First-principles data

r²SCAN, from the optical spectrum run on LaMgCo (Cmcm) finished: ħω_p (Drude) = 2.63 eV
HSE run on rhombohedral indium tungsten oxide In6WO12 (R-3) finished: calculated minimum direct energy gap = 3.72 eV
r²SCAN run on hexagonal BaGeO3 (barium metagermanate) (P63cm), (20-21)-oriented surface finished: surface energy γ = 0.82 J m-2
r²SCAN run on tetragonal lithium vanadium ruthenium silicide LiVRuSi (P4/nmm) finished: volumetric mass density = 6.11 g/cm^3, signed distance to the hull of all other phases (positive above) = 266 meV/atom, energy of cohesion = 4.59 eV per atom
Boltzmann equation in r²SCAN run on NaSrLaZn3O6 (Pna21) finished: relative coherence contribution to the lattice thermal conductivity at 300 K (BTE, r2SCAN) = 27.63 %, ratio of maximum to minimum directional lattice thermal conductivity at 300 K from the Boltzmann transport equation with the r2SCAN functional = 1.32, minimum over directions of the lattice thermal conductivity κ_l at 300 K from r2SCAN Boltzmann transport = 1.91 W m-1 K-1, mean relative phonon linewidth at 300 K (r2SCAN) = 4.3 %, r2SCAN direction-averaged lattice thermal conductivity κ_L at 300 K = 2.19 W m-1 K-1
r²SCAN run on tetragonal Hf4Zr6Co9AuSn2Bi8 (P-4) finished: E_form = -0.40 eV per atom
r²SCAN run on Ti2TaS6 (P-31m) finished: volumetric mass density = 4.27 g/cm^3, signed distance to the hull of all other phases (positive above) = -4 meV/atom, energy of cohesion = 5.30 eV per atom, electronic DOS g(E_F) = 0.42 per eV per atom
Meep, on r²SCAN with the gap of HSE06 run on rhombohedral ScInTeSe (R3m) finished: extinction ratio of the wire grid at 365 nm = 39.2 dB, wire-grid polarizer transmittance at 365 nm = 62 %
r²SCAN run on H-phase Ti2AlC, spin-orbit: if heavy finished: phonon-limited resistivity at 300 K along the most conductive direction (r2SCAN, with any spin-orbit correction) = 8.37 uOhm cm, resistivity along the most resistive direction divided by that along the least resistive (r²SCAN, any spin-orbit correction included) = 3.95, Ziman resistivity ρ_e-ph at T = 77 K = 0.66 uOhm cm, relative increase in electron-phonon resistivity with temperature at 300 K in r²SCAN (spin-orbit correction included, if any) = 0.449 % per K, electron Drude lifetime τ_D at T = 300 K from r2SCAN, with spin–orbit correction if any = 28.1 fs, unscreened free-carrier plasma energy (r2SCAN meta-GGA, any SOC correction included) = 3.95 eV
HSE run on tetragonal ordered In0.2Al0.8P (I-4) finished: total magnetic moment per atom = 0.00 μB per atom
r²SCAN run on orthorhombic lead(II) zirconate finished: E_form = -2.71 eV per atom
r²SCAN+rVV10 run on orthorhombic thallium zinc sulfide Tl2Zn3S4 (Ibam) finished: E_form = -0.72 eV per atom
HSE06, on the structure from rev-vdW-DF2 run on GaI (Cmcm) finished: ion-clamped dielectric constant from the HSE06 hybrid functional = 8.47
HSE run on monoclinic sodium vanadium sulfide Na5VS4 (P21/m) finished: calculated band-gap energy = 2.82 eV
r²SCAN run on Y2MgAu6 (I4/mmm) finished: volumetric mass density = 12.82 g/cm^3, signed distance to the hull of all other phases (positive above) = 35 meV/atom, energy of cohesion = 4.12 eV per atom, electronic DOS g(E_F) = 0.32 per eV per atom
r²SCAN+rVV10 run on tetragonal magnesium zinc beryllium sulfide MgZn2BeS4 (I-42m) finished: bulk modulus = 79 GPa